Simulation summary

The Ca_Ga–Mn_Ga pair in alpha-GaN (lowest formation energy configuration for each q) was studied in DD-r2SCAN (remark: not checked against measurements), where its lowest principal value of the elastic dipole (positive if it expands the crystal) (charge -1, Fermi level at the valence band top) equals 12.0 eV, its middle principal value of the elastic dipole (positive if it expands the crystal) (charge -1, Fermi level at the valence band top) equals 17.8 eV and its highest principal value of the elastic dipole (positive if it expands the crystal) (charge -1, Fermi level at the valence band top) equals 18.8 eV. Within DFT-HSE06, the Al_Hf–Ti_Hf pair in ZrHfO₄ (Pc, monoclinic) (chemically ordered alloy, most stable configuration at every charge state) (remark: not checked against measurements) is found to have a lowest principal value of the elastic dipole (positive if it expands the crystal) (charge -1, Fermi level at the valence band top) of -13.3 eV, a middle principal value of the elastic dipole (positive if it expands the crystal) (charge -1, Fermi level at the valence band top) of -9.6 eV and a highest principal value of the elastic dipole (positive if it expands the crystal) (charge -1, Fermi level at the valence band top) of 3.6 eV. Within DD-r2SCAN, the N_O–Gaᵢ pair in beta-Ga₂O₃ (lowest formation energy configuration for each q) (remark: not checked against measurements) is found to have a lowest principal value of the elastic dipole (positive if it expands the crystal) (charge +2, Fermi level at the valence band top) of 13.0 eV, a middle principal value of the elastic dipole (positive if it expands the crystal) (charge +2, Fermi level at the valence band top) of 21.2 eV and a highest principal value of the elastic dipole (positive if it expands the crystal) (charge +2, Fermi level at the valence band top) of 25.0 eV. Within DFT-HSE06, the Be_Si–N_C pair in 4H-SiC (lowest formation energy configuration for each q) (remark: not checked against measurements) is found to have a lowest principal value of the elastic dipole (positive if it expands the crystal) (charge 0) of -8.3 eV, a middle principal value of the elastic dipole (positive if it expands the crystal) (charge 0) of -4.0 eV and a highest principal value of the elastic dipole (positive if it expands the crystal) (charge 0) of -3.0 eV. Interstitial Au in BN (F-43m) (in the lowest form on its migration path) was studied in DFT-PBEsol (remark: not checked against measurements), where its lowest principal value of the elastic dipole (positive if it expands the crystal) (charge -1, Fermi level at the valence band top) equals 43.9 eV, its middle principal value of the elastic dipole (positive if it expands the crystal) (charge -1, Fermi level at the valence band top) equals 59.5 eV and its highest principal value of the elastic dipole (positive if it expands the crystal) (charge -1, Fermi level at the valence band top) equals 86.4 eV. S on N's site next to a vacancy of Al in wurtzite AlN (P63mc) (in its lowest form at each charge) was studied in DFT-HSE06 (remark: not checked against measurements), where its lowest principal value of the elastic dipole (positive if it expands the crystal) (charge -1, Fermi level at the valence band top) equals 8.4 eV, its middle principal value of the elastic dipole (positive if it expands the crystal) (charge -1, Fermi level at the valence band top) equals 16.3 eV and its highest principal value of the elastic dipole (positive if it expands the crystal) (charge -1, Fermi level at the valence band top) equals 20.3 eV. The N_Si–Te_Si pair in c-Si (lowest formation energy configuration for each q) was studied in DFT-HSE06, where its lowest principal value of the elastic dipole (positive if it expands the crystal) (charge +1, Fermi level at the valence band top) equals -13.4 eV, its middle principal value of the elastic dipole (positive if it expands the crystal) (charge +1, Fermi level at the valence band top) equals -13.4 eV and its highest principal value of the elastic dipole (positive if it expands the crystal) (charge +1, Fermi level at the valence band top) equals 8.8 eV. The P_Zr defect in rock-salt ZrN (Fm3̄m, cubic) was studied in RPBE (remark: not checked against measurements), where its lowest principal value of the elastic dipole (positive if it expands the crystal) equals -1.6 eV, its middle principal value of the elastic dipole (positive if it expands the crystal) equals -1.6 eV and its highest principal value of the elastic dipole (positive if it expands the crystal) equals 2.3 eV. Within DD-r2SCAN, C on Ge's site next to N on Ge's site in diamond-cubic Ge (Fd-3m) (in its lowest form at each charge) is found to have a lowest principal value of the elastic dipole (positive if it expands the crystal) (charge -2, Fermi level at the valence band top) of -17.0 eV, a middle principal value of the elastic dipole (positive if it expands the crystal) (charge -2, Fermi level at the valence band top) of -5.2 eV and a highest principal value of the elastic dipole (positive if it expands the crystal) (charge -2, Fermi level at the valence band top) of 4.5 eV. The C_N–V_O pair in sinoite (Si₂N₂O) (lowest formation energy configuration for each q) was studied in DFT-HSE06 (remark: not checked against measurements), where its lowest principal value of the elastic dipole (positive if it expands the crystal) (charge -1, Fermi level at the valence band top) equals -12.5 eV, its middle principal value of the elastic dipole (positive if it expands the crystal) (charge -1, Fermi level at the valence band top) equals 1.0 eV and its highest principal value of the elastic dipole (positive if it expands the crystal) (charge -1, Fermi level at the valence band top) equals 5.0 eV. Within DFT-HSE06, the Mnᵢ defect in cubic Y₂O₃ (at the global minimum of its migration energy profile) (remark: a rival form or path lies close; the supercell may bias an open shell's anisotropy; not checked against measurements) is found to have a lowest principal value of the elastic dipole (positive if it expands the crystal) (charge +2, Fermi level at the valence band top) of 9.4 eV, a middle principal value of the elastic dipole (positive if it expands the crystal) (charge +2, Fermi level at the valence band top) of 11.3 eV and a highest principal value of the elastic dipole (positive if it expands the crystal) (charge +2, Fermi level at the valence band top) of 13.7 eV. The Asᵢ defect in hafnon (HfSiO₄) (at the global minimum of its migration energy profile) was studied in DFT-HSE06 (remark: a rival form or path lies close; not checked against measurements), where its lowest principal value of the elastic dipole (positive if it expands the crystal) (charge +3, Fermi level at the valence band top) equals 13.2 eV, its middle principal value of the elastic dipole (positive if it expands the crystal) (charge +3, Fermi level at the valence band top) equals 25.8 eV and its highest principal value of the elastic dipole (positive if it expands the crystal) (charge +3, Fermi level at the valence band top) equals 32.3 eV. Within DFT-r2SCAN, In on Hf's site next to Mg on Hf's site in monoclinic HfO2 (P21/c) (in its lowest form at each charge) (remark: not checked against measurements) is found to have a lowest principal value of the elastic dipole (positive if it expands the crystal) (charge -1, Fermi level at the valence band top) of -3.0 eV, a middle principal value of the elastic dipole (positive if it expands the crystal) (charge -1, Fermi level at the valence band top) of 2.9 eV and a highest principal value of the elastic dipole (positive if it expands the crystal) (charge -1, Fermi level at the valence band top) of 11.4 eV. The Au_Zn defect in zinc-blende ZnS (lowest formation energy configuration for each q) was studied in DFT-r2SCAN (remark: the spin is unsure; not checked against measurements), where its lowest principal value of the elastic dipole (positive if it expands the crystal) (charge +1, Fermi level at the valence band top) equals 1.4 eV, its middle principal value of the elastic dipole (positive if it expands the crystal) (charge +1, Fermi level at the valence band top) equals 2.0 eV and its highest principal value of the elastic dipole (positive if it expands the crystal) (charge +1, Fermi level at the valence band top) equals 7.0 eV. The As_B–Be_B pair in zinc-blende BAs (lowest formation energy configuration for each q) was studied in DD-r2SCAN (remark: not checked against measurements), where its lowest principal value of the elastic dipole (positive if it expands the crystal) (charge -1, Fermi level at the valence band top) equals 15.1 eV, its middle principal value of the elastic dipole (positive if it expands the crystal) (charge -1, Fermi level at the valence band top) equals 23.3 eV and its highest principal value of the elastic dipole (positive if it expands the crystal) (charge -1, Fermi level at the valence band top) equals 24.4 eV. Within DFT-r2SCAN, the Li_Mg–V_Mg pair in B1 MgO (at the global minimum of its migration energy profile) (remark: the pair may not be bound; a rival form or path lies close; not checked against measurements) is found to have a lowest principal value of the elastic dipole (positive if it expands the crystal) (charge -3, Fermi level at the valence band top) of 4.9 eV, a middle principal value of the elastic dipole (positive if it expands the crystal) (charge -3, Fermi level at the valence band top) of 7.7 eV and a highest principal value of the elastic dipole (positive if it expands the crystal) (charge -3, Fermi level at the valence band top) of 7.7 eV.